First-principles data

r²SCAN predicts that a Ru3Si2Th(20-21) slab in P6/mmm has a vacuum work function of 4.2 eV.
r2SCAN+rVV10 gives a scandium monogermanide(111) slab in Cmcm a vacuum work function of 4.2 eV.
r²SCAN predicts that CNb3 in Pmmn has a r2SCAN full-QHA average linear CTE at 300 K of 5.2 ×10⁻⁶ K⁻¹ and a fraction of the positive contribution to thermal expansion canceled by modes with negative Grüneisen parameters at 300 K (r2SCAN) of 0.00 %.
r²SCAN gives a Cu13Si2(031) slab in P-1 (remark: on (031), next to Cu) a r2SCAN E_act for surface dissociation of H2 (gas-phase initial state) of 0.409 eV, an E_ads(dissociated H2, adjacent fragments, r2SCAN) of -0.71 eV and a r2SCAN transition-state energy for H2 dissociation of 0.41 eV.
r²SCAN gives Al2OY4 in I4/mmm a bulk modulus K of 71 GPa.
r²SCAN predicts that an Al6Ni5(123) slab in Immm (spin-paired calculation) has a surface energy γ of 1.7 J/m².
RPBE predicts that a Cd2CeIr(010) slab in Cmcm has a DFT (RPBE) adsorption energy for N* of -1.05 eV.
r²SCAN predicts that V2O5 in Pnma has a density of 3.35 g/cc, an energy relative to competing phases of 24 meV per atom and a cohesive energy per atom of 5.82 eV atom⁻¹. Measurements on V2O5 (Pmmn) find a cohesive energy of 5.68 eV per atom (atomization enthalpy at 298 K, from measured heats, thermochemical cycle). Measurements on V2O5 (orthorhombic, Pmmn) find a density of 3.36 g/cm³.
r2SCAN, without spin-orbit coupling, over all directions gives N3PZn2 in Cmc2_1 an average electron effective mass of 0.34 m₀.
r²SCAN gives InNb3O9 in P21 a ΔHf of -2.6 eV atom⁻¹.
r²SCAN gives In2IrO6 in P321 a shear elastic modulus of 61 GPa and a Young's modulus E of 164 GPa.
r²SCAN gives Ag5Pd3 in Cmmm a magnetic moment per atom of 0.0 μB/atom.
HSE predicts that S2TeZn3 in Cc has a calculated direct band gap of 2.64 eV.
r2SCAN+rVV10 predicts that tetragonal SrSnO3 in I4/mcm has a magnetic moment per atom of 0.0 μB/atom.
r²SCAN predicts that BaO8P2Sr2 in R-3m has a hole polaron level above the VBM of 2.33 eV and a hole self-trapping energy of 0.90 eV.
r²SCAN gives Al4Er2Ge2Rh in I4/mmm a bulk modulus K of 101 GPa.